N_O in a-InGaZnO₄ (where the host O had one 1.82 Å bond to Ga and two bonds to In of 2.10 and 2.11 Å) was studied in r2SCAN meta-GGA (remark: a learned potential made the glass; not checked against measurements, and a related check on crystals missed; one site in one model; in a larger cell the conduction band may take its electrons), where its (+/-) transition level above the valence band equals 0.72 eV.
The reaction O-H* + HfCp(NMe2)3 → O-Hf(C5H5)(NMe2)2* + HNMe2 (HfCp(NMe2)3 = (cyclopentadienyl)tris(dimethylamido)hafnium) on a-WO₃ with 4.1 OH/nm² (W native oxide model) (1.46 nm² surface unit cell, gas-phase pressure of 10 Pa) was studied in transition-state theory on rev-vdW-DF2//r2SCAN+rVV10 (remark: this method missed its lab check on sticking probabilities; an upper limit; no saddle was found; one patch of a glass that a learned potential made), where its log10 of the site-normalised net rate (s⁻¹) at 150 °C, parallel reactions not considered equals 4.1, its log10 of the site-normalised net rate (s⁻¹) at 250 °C, parallel reactions not considered equals 4.1, its log10 of the site-normalised net rate (s⁻¹) at 350 °C, parallel reactions not considered equals 4.0 and its log10 of the site-normalised net rate (s⁻¹) at 450 °C, parallel reactions not considered equals 4.0.
Within r2SCAN meta-GGA, an O atom (bonded to 2 In and 1 Zn; 2.49 Å from the defect) at an O vacancy (charge +2; the missing O was bonded to 3 In; nearest metals In at 2.3 Å, In at 2.5 Å, In at 3.0 Å, In at 3.2 Å and In at 3.3 Å) in amorphous multicomponent oxide with In, Ga and Zn cations in a mole ratio of 5:1:6 (remark: such values missed their lab check; a learned potential made the glass; includes a lasting rearrangement of the glass) is found to have a ¹⁷O NMR quadrupolar coupling parameter C_Q of 5.26 MHz and an electric field gradient asymmetry parameter of 0.38.
Substitutional Se on the N site (SeN) in β-N₄Si₃ [P6₃/m] (N position 2c on the triad axis, defect with net charge +1) was studied in r2SCAN + T-matrix (remark: not checked against measurements; the defect's scattering is probably a little low; a weak resonance can come from the cell's size; this method makes the pure crystal's conductivity far too high), where its resonance frequency for phonon scattering equals 3.7 THz.